Computed values

Task: estimate the r²SCAN+rVV10 result for the reaction O-H* + O-Zr(NMe2)3* → (O)2Zr(NMe2)2* + HNMe2 (later ligand exchange; following O-H* + Zr(NMe2)4 → O-Zr(NMe2)3* + HNMe2; the grafted Zr is bonded to two O of the surface) on hydroxylated (-111) surface of monoclinic ZrO2, bearing 4.5 bridging OH groups per square nanometre (1.33 nm² cell).
Answer: Bader charge of reacting O (TS) -1.30 e, Bader charge of reacting H (TS) 0.56 e and Bader charge of reacting N (TS) -1.24 e

Q: What does ωB97M-V//ωB97X-D3(BJ) give for the gas-phase dissociation 1-C4F8 → CF3CFCFCF2 + F (parent molecule: octafluoro-1-butene) (remark: not checked against measurements)?
A: The BDE at 0 K is 4.52 eV.

Task: estimate the ωB97M-V//ωB97X-D3(BJ) result for the gas-phase dissociative ionization e⁻ + InCl3(PMe3) → InCl3 + PMe3⁺ + 2 e⁻ (remark: not checked against measurements).
Answer: 0 K thermochemical threshold energy 9.27 eV

Q: What does B2GP-PLYP-D3(BJ)//ωB97X-D3(BJ) give for the gas-phase EI fragmentation CO(OH)2 + e⁻ → [HOCO2]⁺ (rearrangement ion) + H + 2e⁻ (parent molecule: carbonic acid) (remark: this method's mean absolute error is over its lab check's limit; a structure keeps a stray imaginary mode)?
A: The 0 K thermochemical threshold energy is 16.01 eV.

Task: estimate the r²SCAN-D4//ωB97X-D3(BJ) result for the gas-phase dissociation RhH(CO) → Rh(CO) + H (remark: not checked against measurements).
Answer: BDE at 0 K 2.92 eV

Task: estimate the r²SCAN + T-matrix and Boltzmann transport result for Ta on Si's site in 4H-SiC [P63mc] (4H polytype, quasi-cubic (k) Si site, charge +1, no free-carrier scattering, 1e20 defects/cm³, averaged over directions) (remark: this method missed its lab check on dopants that give free carriers).
Answer: phonon thermal conductivity at 300 K with the defect's mass mismatch but unchanged force constants 143 W/mK

Q: What does LAK on r²SCAN geometries give for an In atom (bonded to 5 O; to 6 O without the defect; 2.63 Å from the defect) at an O vacancy (charge +2; the missing O was bonded to 3 In; nearest metals In at 2.6 Å, In at 2.6 Å, In at 2.7 Å, In at 3.1 Å and In at 3.5 Å) in amorphous In-Ga-Zn oxide (In:Ga:Zn = 3:1:1) (remark: such values missed their lab check, which had only other elements; a learned potential made the glass)?
A: The ¹¹⁵In nuclear quadrupole coupling constant (C_Q) is 132 MHz.

Task: estimate the r2SCAN meta-GGA result for a nitrogen-on-oxygen substitution paired with an interstitial hydrogen atom in m-hafnium(IV) oxide (on the O site with 3 Hf neighbours at a mean 2.08 Å, net spin 1 μB at charge +3 and 0 μB at charge +2, in a metastable form at charge +3) (remark: it has rearranged away from the named sites; one charge is never the lowest (negative U); the pair isn't bound at some charges; one charge would lose its carrier to a band; such barriers missed their lab check, and real ones can be far lower).
Answer: E_b,n (classical, CC diagram, q = +3 before capture) 2.40 eV

Task: estimate the LAK on r²SCAN geometries result for a Zn atom (neighbours O at 1.93, 1.96, 2.03 and 2.17 Å; nearest metal Zn at 3.02 Å; 4.6 Å from the defect) at an O vacancy (charge +1; the missing O was bonded to 4 Zn; nearest metals Zn at 1.8 Å, Zn at 2.0 Å, Zn at 2.1 Å, Ga at 2.9 Å and Zn at 3.0 Å) in a-Ga-Zn-O (cation ratio Ga:Zn = 1:2) (remark: not checked against measurements; a learned potential made the glass; the isotropic part lacks core polarization; this form is never the stable one in HSE06).
Answer: ⁶⁷Zn isotropic hf coupling 13.1 MHz, ⁶⁷Zn HFC tensor principal value of least magnitude 12.3 MHz, ⁶⁷Zn HFC tensor principal value of intermediate magnitude 12.8 MHz and largest-magnitude ⁶⁷Zn A-tensor principal component 14.1 MHz

Q: What does ωB97X-D3(BJ) give for the TiBr4···HN(CH3)2 reactant complex on the gas-phase protonolysis pathway to Ti(N(CH3)2)Br3 + HBr (singlet)?
A: The entropy relative to the separated reactants at 298 K and 1 bar is -163.3 J/(mol K) and the Hirshfeld group charge Q of the atoms originating from the first reactant is -0.21 e.

Task: estimate the CCSD(T)//ωB97X-D3(BJ) result for gaseous CrI3 (name: chromium triiodide) (remark: not checked against measurements).
Answer: IP_ad (cation rearranges during geometry optimization) 8.98 eV and electron affinity (adiabatic) 3.97 eV

Task: estimate the r²SCAN-D4//ωB97X-D3(BJ) result for SiCl3⁻ formation through loss of neutral GeH3 in DEA to gaseous Si(GeH3)Cl3 (remark: not checked against measurements).
Answer: 0 K thermochemical threshold energy 0.26 eV

Q: What does HSE06 ΔSCF give for the mean line of the regular Si atoms inside the amorphous SiO2 in a stack of amorphous SiO2 on amorphous InGaZnO4 (remark: one small model of the interface)?
A: The Si 2p core-electron binding energy (CEBE) relative to E_v of amorphous InGaZnO4, after one-point calibration to experiment is 100.33 eV.

Q: What does r²SCAN on r²SCAN+rVV10 geometries give for one H2 molecule in glassy Al2O3 (at one cell's lowest site, centred 2.56 Å from the nearest atom of the undisturbed glass, closest contact H to O 2.28 Å) (remark: not checked against measurements; a learned potential made the glass)?
A: The insertion energy (from the gas phase, negative when bound) is 0.20 eV.

Task: estimate the r²SCAN on r²SCAN+rVV10 geometries result for the reaction Si-C + H2O → Si-OH + H-C of one molecule with one Si-C bond in hydrogenated amorphous silicon carbide (a-SiC:H, 42 at.% H, Si40C44H60 cell) (lowest found in a search over such bonds) (remark: barely checked against measurements; the glass is a bond-switching model; probably about 0.2 eV too low, to judge by coupled cluster on molecules).
Answer: E_TS (vs. free gas + empty glass) 1.20 eV

Task: estimate the optB88-vdW//rev-vdW-DF2 result for the Mo(NH2)(OH)(a) + H(a) → Mo(NH2)(a) + H2O(a) step on a β-Mo2N(001) slab with both Mo and N in the terminating layer (remark: this method puts whole depositions too far uphill; the program warned about an electronic state).
Answer: surface reaction energy ΔE, each adsorbate in its own cell 1.77 eV

Q: What does r2SCAN meta-GGA give for trisilicon tetranitride (Si3N4) [P63/m] (β-Si3N4-type structure, in shear on (10-10) along [-12-10], other stresses relaxed)?
A: The strain along the plane normal under 1.4% shear is 0.0 %, the strain along the plane normal under 3.5% shear is 0.0 %, the strain along the plane normal under 7% shear is 0.0 %, the strain along the plane normal under 10.5% shear is 0.0 %, the strain along the plane normal under 14% shear is -0.1 % and the strain along the plane normal under 17.5% shear is -0.2 %.

Q: What does r²SCAN+rVV10 give for the etch step (*Si)(*SiH)2SiH + MeOH(g) → (*Si)(*SiH)2Si(OCH3) + H2(g) (MeOH replacing H) on Si(110) surface with each topmost Si atom bonded to one H atom (1.25 nm² cell)?
A: The length of the newly formed Si–O bond in the product is 1.66 Å.

Q: What does harmonic transition-state theory on RPBE//rev-vdW-DF2 give for the reaction Ti(NH3)F2* → Ti(NH2)F2* + H* on N/Ti-terminated TiN(100) (remark: the barrier may be too low, as DFT didn't follow the whole path)?
A: The log10 of the forward rate coefficient in s⁻¹ at 200 °C is 6.2, the log10 of the forward rate coefficient in s⁻¹ at 300 °C is 7.3, the log10 of the forward rate coefficient in s⁻¹ at 400 °C is 8.0 and the log10(k_rev/s⁻¹) at 300 °C, per site at unit coverages is 7.3.

Q: What does RPBE give for F segregated at the Σ3 (112)[1-10] symmetric tilt grain boundary in fcc Rh (one solute atom per 0.71 nm²) (remark: only its sign in r2SCAN was checked against measurements)?
A: The effect of solute on work of separation, per solute atom, Rice-Wang (positive = cohesion-enhancing, negative = embrittling), without solute rearrangement to other surface sites is -1.78 eV.

Task: estimate the LAK ΔSCF on r²SCAN geometries result for a Pt atom (bonded to 1 Al at 2.45 Å and 9 Pt at 2.68 to 2.97 Å; in the electrode's outer plane) in a stack of Pt(111)/a-Al2O3/Pt(111) (remark: atoms' shifts narrowly missed their lab check; one small model of the interface).
Answer: Pt 4f core-level shift relative to the mean binding energy inside the electrode 0.18 eV

Q: What does ωB97M-V//ωB97X-D3(BJ) give for the gas-phase dissociation GeMeI → GeMe + I (remark: not checked against measurements)?
A: The BDE at 0 K is 2.79 eV.

Task: estimate the rev-vdW-DF2 on r²SCAN+rVV10 geometries result for the reaction Si-O + H2O → Si-OH + H-O of one molecule with one Si-O bond in borophosphosilicate glass with three B and two P to 14 Si (modelled as Si28B6P4O75) (at one 1.61 Å bond picked as typical, with the attacked Si bonded to 4 O, and the leaving O to 2 Si at an angle of 144° to the bond) (remark: barely checked against measurements; the glass is a bond-switching model; other bonds change too; probably about 0.2 eV too low, to judge by coupled cluster on molecules; includes the molecule's move from another atom, where it may react more easily).
Answer: ΔE‡ relative to the molecule's lowest minimum beside the bond 1.94 eV

Q: What does HSE06 on r²SCAN geometries give for a Zn atom (bonded to 4 O; 3.08 Å from the defect) at an O vacancy (charge 0; the missing O was bonded to 2 In and 1 Zn; nearest metals Zn at 1.7 Å, In at 1.9 Å, In at 2.4 Å, Zn at 2.9 Å and Zn at 3.1 Å) in a-InGaZnO4 cooled at a rate of 270 × 10¹² K/s (remark: such values missed their lab check; a learned potential made the glass)?
A: The C_Q (e²qQ/h) of ⁶⁷Zn is 27.7 MHz.

Task: estimate the r²SCAN+rVV10//rev-vdW-DF2 result for C2H4 adsorbed on the Co (0001) facet (remark: the same calculation in rev-vdW-DF2 missed its lab check).
Answer: chemisorption or physisorption energy (negative if bound) -1.33 eV and formation energy ΔE_f with respect to gaseous CH4 and H2 1.29 eV

Q: What does r²SCAN-D4//ωB97X-D3(BJ) give for the gas-phase ion-pair formation e⁻ + triaz → CH3CHNNNCH(CH3)2⁺ + CH3⁻ + e⁻ (parent molecule: the neutral radical of the 1,3-diisopropyltriazenido ligand) (remark: not checked against measurements)?
A: The 0 K thermochemical threshold energy is 9.15 eV.

Task: estimate the r²SCAN-D4//PBE0-D3(BJ) result for the gas-phase reaction Zr(MeCp)(NMe2)3 → Zr(MeCp)H(NMe2)2 + MeN=CH2 (remark: not checked against measurements; the saddle lies below the separated products).
Answer: single-step barrier height in enthalpy at 298 K 181.3 kJ mol⁻¹

Task: estimate the RPBE ΔSCF on r²SCAN+rVV10 geometries result for a C atom (in C4H10Al; bonded to 3 H and C; one of 2 alike) of reacted AlEt3 (split into C4H10Al (on Ir and O) and C2H5 (on O)) on (111) surface of iridium with 25% of its fcc hollows occupied by oxygen in a 2×2 superstructure (coverage 0.98 per nm²) (remark: its lab check passed, but had no case like this; other products may be lower).
Answer: C 1s core-electron binding energy (CEBE) from E_F on a scale anchored to one measured line 284.06 eV

Q: What does a mean-field microkinetic model on rev-vdW-DF2 (worse than guessing on published processes) give for thermal ALD of Ni2Si on Ni-terminated δ-Ni2Si(100) (axes b < a < c) from Ni(iPr-amd)2, then Si3H8 (doses: 10 Pa for 2 s then 100 Pa for 10 s, with 5 s purges, iPr-amd: N,N'-diisopropylacetamidinate) (remark: this model missed its lab check; growth from the precursor alone may be false; the model has no sink for the precursor's carbon, so any that stays limits growth; saturation is unsure, as dense layers rebuild the surface; unlimited, CVD-like growth from an endless supply of gas, off the film's composition, with solid C favoured; the precursor alone deposits more if its residues can form a compound)?
A: The net Ni growth per cycle at 400 °C is 680 atoms/nm² and the net Si growth per cycle at 400 °C is 1400 atoms/nm².

Task: estimate the scalar-relativistic r²SCAN result for the hafnium–tantalum neutral-atom pair in isolation (lowest electronic state found, spin-unrestricted).
Answer: excess of α over β electrons at an interatomic distance of 0.4 Å 1, excess of α over β electrons at an interatomic distance of 0.45 Å 5, excess of α over β electrons at an interatomic distance of 0.5 Å 1, excess of α over β electrons at an interatomic distance of 0.6 Å 1, excess of α over β electrons at an interatomic distance of 0.7 Å 1 and excess of α over β electrons at an interatomic distance of 0.8 Å 1

Q: What does PBE0-D3(BJ) give for the gas-phase reaction BCl2(iPr-amd) → BCl2 + iPr-amd (iPr-amd: N,N'-diisopropylacetamidinato) (remark: not checked against measurements)?
A: The BDE at 298 K is 515.7 kJ mol⁻¹ and the entropy change of the reaction at 298 K and 1 bar is 201 J/(mol K).

Task: estimate the LAK ΔSCF on r²SCAN geometries result for an In atom (with a share of the trapped electrons; neighbours O at 2.13, 2.28, 2.32 and 2.37 Å; nearest metal Ga at 2.81 Å; 1.89 Å from the defect) at an O vacancy (charge 0; the missing O was bonded to 2 In and 1 Ga; nearest metals Ga at 1.6 Å, In at 1.9 Å, In at 2.6 Å, Zn at 2.7 Å and Zn at 2.9 Å) in amorphous oxide with a metal composition of In:Ga:Zn = 2:1:1 (remark: not checked against measurements; a learned potential made the glass).
Answer: In 3d core-level binding energy shift relative to the In average in the defect-free film -0.02 eV